First-principles data

optB88-vdW predicts that AuZn2 in Immm (remark: doubtful: it relaxed to a cell whose proportions differ from the given one's by over 8%) has an atomic volume of 15 Å³ per atom.